Simulation summary

[MS0] Co5Nb4Sb5 (I-4, No. 82), titanium dopant on a niobium site, 1 out of 8: largest spin moment on one atom = 0.782 μB
[r2SCAN+rVV10] CoZn3F8 (C2/m, No. 12): largest spin moment on one atom = 2.765 μB
[HSE06+D3(BJ)] Pt2VSSe5 (Cm, No. 8), isolated sheet, 1L nanosheet: largest spin moment on one atom = 1.247 μB
[HSE06] TiRb2F5 (P4/mmm, No. 123): largest spin moment on one atom = 0.905 μB
[TASK] MnLiNaI2Br2 (C2, No. 5): largest spin moment on one atom = 4.572 μB
[optB86b-vdW] Sr2Mn4SiGe3 (Amm2) (remark: doubtful: the result may owe much to the strain of another method's geometry): largest spin moment on one atom = 3.197 μB
[r²SCAN] BaRhF6 (R-3m), S substituting for F, 1 in 18: largest spin moment on one atom = 0.764 μB
[TASK] Sr3V2O8 (R-3m), Al substituting for V, 25% Al (remark: doubtful: the cell's symmetry or starting geometry may have kept it from a lower structure): largest spin moment on one atom = 0.457 μB